MgCr₂Se₄ (Fd-3m) / r2SCAN meta-GGA / average on-site force constant of Mg 97 N/m / average on-site force constant of Cr 167 N/m / average on-site force constant of Se 129 N/m
Bi₂ZnMnO₆ (R3) / r2SCAN+U / average on-site force constant of Bi 168 N/m / average on-site force constant of Zn 143 N/m / average on-site force constant of Mn 420 N/m / average on-site force constant of O 162 N/m
Ba₅B₄O₁₀F₂ (C2/c) / r2SCAN meta-GGA / average on-site force constant of Ba 105 N/m / average on-site force constant of B 615 N/m / average on-site force constant of O 310 N/m / average on-site force constant of F 58 N/m
SrYScTe₄ (P2/m) / r2SCAN+rVV10 / average on-site force constant of Sr 65 N/m / average on-site force constant of Y 108 N/m / average on-site force constant of Sc 86 N/m / average on-site force constant of Te 82 N/m